Task: estimate the B3LYP-D4/C-PCM result for the third transition state in the aqueous cleavage of the Hf-O bond of Hf(OH)3-OAl(OH)2(H2O) (a cluster model of doped or mixed HfO2) by H2O2 (keeping its O-O bond) (3 further explicit waters, etchant at 1 mol/L, a path on which the metal first binds the new group; at this point: 3 H transfers).
Answer: Hf-O distance (bond to the leaving group) 2.227 Å and magnitude of the imaginary frequency 763 cm-1

Task: estimate the B3LYP-D4/C-PCM result for the fourth transition state in the aqueous cleavage of the Hf-O bond of Hf(OH)3-OTi(OH)3 (a cluster model of doped or mixed HfO2) by H2O2 (keeping its O-O bond) (3 further explicit waters, etchant at 1 mol/L, a path on which the metal first binds the new group; at this point: Hf-O breaks).
Answer: Hf-O distance (bond to the leaving group) 2.906 Å and magnitude of the imaginary frequency 98 cm-1